Simulation summary

When trigonal BaUNbO6 (P-31c) is calculated with r2SCAN+U, the size of the spin moment per uranium atom with spin-orbit interaction included is 0.83 Bohr magnetons and the total spin moment M_spin with spin–orbit coupling (SOC) is 0.93 μB per formula unit.

We ran r2SCAN meta-GGA on hexagonal CrTa4S8 (P63/mmc) and found that its size of the spin moment per chromium atom with spin-orbit interaction included is 2.75 Bohr magnetons.

We ran r2SCAN meta-GGA on ZnNpF6 (Fm-3m) and found that its size of the spin moment per neptunium atom with spin-orbit interaction included is 2.45 Bohr magnetons and its total spin moment M_spin with spin–orbit coupling (SOC) is 2.87 μB per formula unit.

When Ta6Mn7 (R-3m) is calculated with r2SCAN meta-GGA, the size of the spin moment per manganese atom with spin-orbit interaction included is 2.61 Bohr magnetons.